According to r²SCAN+U+rVV10, ZnCuCs$_2$Cl$_6$ in I4/mmm, No. 139 has a net spin moment of 0.0 μB/atom.

At the r²SCAN level, Zr$_2$ScBa$_3$O$_9$ in P$\bar{3}$m1, No. 164 shows a net spin moment of 0.1 μB/atom.

At the r²SCAN level, Y2Co2Zn in P4/mbm shows a net spin moment of 0.0 μB/atom.

At the r²SCAN level, FeBON in P4/nmm shows a net spin moment of 0.0 μB/atom.